When a neutral Sc vacancy in ScIn2S4 (Imma) (28-atom cell) is calculated with DFT-PBEsol, the DOS within ~0.4 eV of EF is 0.186 states/eV per atom.
We ran DFT (r2SCAN) on a sheet of NbS2 (R3m) (2 layers) and found that its DOS within ~0.2 eV of EF is 0.615 states/eV per atom.
When Mn4FeGe3 (P-31m) is calculated with DFT-PBEsol, the DOS within ~0.4 eV of EF is 0.735 states/eV per atom, the spin polarization around the Fermi energy is -30.92 % and the highest spin magnetic moment among all atomic sites is 2.905 Bohr magnetons.
We ran DFT (r2SCAN) on calcium iridate(0001) surface (R3̄) (film thickness 9.7 Å) and found that its E_vac − E_VBM is 4.97 eV.
When Sr-site Ca (CaSr) in Sr₂Cu₃InSn₄ (C222) (1 in every 6 substituted) is calculated with hybrid DFT (HSE06), the DOS within ~0.4 eV of EF is 0.226 states/eV per atom.
We ran DFT (LDA) on a neutral V vacancy (next to 1 Cr, 4 Mn and 9 V) in V4CrMn (P4/mmm) (24-atom cell, from the pure elements) (remark: doubtful: it includes the strain energy of another functional's geometry) and found that its defect formation energy is 4.06 eV.
When a neutral Cr-on-Ti antisite defect (CrTi) in Cr₂TiHf₂N₅ (R3̄m) (supercell size: 40 atoms) is calculated with DFT-PBEsol, the DOS within ~0.4 eV of EF is 0.412 states/eV per atom, the spin polarization around the Fermi energy is 9.18 % and the highest spin magnetic moment among all atomic sites is 2.166 Bohr magnetons.
We ran DFT-PBEsol on melilite-type Sr₂CdGe₂OS₆ and found that its volume per atom is 23.6 Å3/atom.
When ordered YZn₄In₀.₅Ga₀.₅ (Immm) is calculated with DFT-PBEsol, the DOS within ~0.4 eV of EF is 0.341 states/eV per atom and the excess enthalpy over a mechanical mixture of Cmmm YZn₄Ga and Cmmm YZn₄In is 3.286 meV/atom.
We ran r2SCAN-L on Cr-site Hf (HfCr) in L12 CrPt₃ (1 in every 8 substituted) (remark: doubtful: it includes the strain energy of another functional's geometry) and found that its ΔE_sub is -3.20 eV.
When ScHf₃Pt₂(010) surface (Pmc2₁) (film thickness 8.1 Å) is calculated with DFT (r2SCAN), the DOS within ~0.2 eV of EF is 0.986 states/eV per atom.
When Ti2RhC (R-3m) is calculated with r2SCAN+SOC, the DOS within ~0.4 eV of EF is 0.628 states/eV per atom.
When a neutral Ag monovacancy (VAg) (5-fold site) in BaAg₃In₄ (P4/mmm) (supercell size: 32 atoms) is calculated with HSE12, the DOS within ~0.4 eV of EF is 0.356 states/eV per atom.
We ran optB88-vdW on Zr-site Sc (ScZr) in Zr₂WTiTe₈ (P1̄) (1 in every 6 substituted) and found that its DOS within ~0.4 eV of EF is 0.536 states/eV per atom.
We ran PBEsol+DMFT on Pd substituting for Co in Ir7Co (Fm-3m) (1 in 4) and found that its largest lasting magnetic moment of any d shell in the paramagnetic regime is 0.789 Bohr magnetons and its largest instantaneous d-electron local moment is 1.658 Bohr magnetons.
When Ti-site Co (CoTi) in cubic Laves phase TiCr₂ (1 in every 8 substituted) is calculated with r2SCAN+rVV10, the DOS within ~0.4 eV of EF is 0.698 states/eV per atom, the spin polarization around the Fermi energy is 9.58 %, the M_tot per cell is 4.227 Bohr magnetons and the highest spin magnetic moment among all atomic sites is 1.999 Bohr magnetons.
When B11 TiAg (P4/nmm) is calculated with DFT (LDA), the DOS within ~0.4 eV of EF is 0.622 states/eV per atom.
We ran AM05 on a neutral Ga monovacancy (VGa) (site 3 of 4) in InGa₄NAs₄ (Cm) (supercell size: 30 atoms) (remark: doubtful: the moment doesn't fit the electron count, so bands are partly filled on this k-mesh) and found that its M_tot per cell is 0.556 Bohr magnetons and its highest spin magnetic moment among all atomic sites is 0.057 Bohr magnetons.
We ran HSEsol on Ni₅PbAs (P4/mmm) and found that its DOS within ~0.4 eV of EF is 0.379 states/eV per atom.
We ran SOGGA on a neutral Zr monovacancy (VZr) (site 3 of 3) in Zr₅C₄N (C2/m) (vs. pure elements, 30 atoms/cell) (remark: doubtful: it includes the strain energy of another functional's geometry) and found that its defect formation energy is 9.55 eV.
When HfRuGa(101̄0) surface (P6̄2m) (film thickness 18.2 Å) is calculated with AM05, the calculated energy band gap is 0.00 eV.
When GeSi₂(100) surface (P2₁/m) (11.0-Å-thick slab passivated with hydrogen) is calculated with HISS, the calculated Eg^dir is 2.148 eV.
We ran DFT (r2SCAN) on Ge-site Al (AlGe) (site 1 of 3) in RhGe₄ (P3₁21) (1 in every 24 substituted) and found that its lattice parameter a is 6.202 Å, its lattice constant c is 7.830 Å, its average distance from the impurity site to the 9 nearest atoms is 2.714 Å and its ΔV/V (per-atom volumes) is -0.245 %.
When Zr₂InN(112̄0) surface (R3̄m) (film thickness 9.8 Å) is calculated with hybrid DFT (HSE06) (remark: doubtful: it includes the strain energy of another functional's geometry), the E_surf is 1.66 J/m^2.
We ran DFT-PBEsol on YLuNi₈Cd₂ (P4̄m2) (remark: doubtful: the cell may not be fully relaxed) and found that its volume per atom is 13.7 Å3/atom.
We ran DFT (LDA) on the (110) surface of Zr3GeO (Cmcm) (10.1 Å film) and found that its DOS within ~0.2 eV of EF is 0.744 states/eV per atom.
When a neutral Mg-on-Cu antisite defect (MgCu) (6-fold site) in MgCu₂O₄ (Imma) (vs. pure elements, 28 atoms/cell) is calculated with DFT-PBEsol (remark: doubtful), the defect formation energy is -3.17 eV.
We ran DFT (r2SCAN) on CoTeS₂ (R3̄m) and found that its DOS within ~0.4 eV of EF is 0.396 states/eV per atom.
When Al-site Fe (FeAl) in Ta₂MoAlN₂ (P4/nmm) (1 in every 8 substituted) is calculated with DFT-PBEsol (remark: doubtful), the ΔE_sub is -1.01 eV.
When Ca₆Sn₂O (P3̄m1) is calculated with MACE-MPA-0 (machine-learned potential), the G_Hill is 25.07 GPa, the Young's modulus E in the Hill approximation is 61.81 GPa, the elastic stiffness c11 is 84.39 GPa, the elastic stiffness c12 is 26.39 GPa, the elastic stiffness c13 is 14.65 GPa and the elastic stiffness c33 is 70.21 GPa.
When the (001) surface of YbAuIn2 (Cmcm) (7.5 Å film) is calculated with hybrid DFT (HSE06) (remark: doubtful), the DOS within ~0.2 eV of EF is 0.448 states/eV per atom.
We ran DFT (LDA) on Cd-site Re (ReCd) in cadmium diarsenide (I4₁22) (1 in every 8 substituted) (remark: doubtful: the moment doesn't fit the electron count, so bands are partly filled on this k-mesh) and found that its M_tot per cell is 0.551 Bohr magnetons and its highest spin magnetic moment among all atomic sites is 0.296 Bohr magnetons.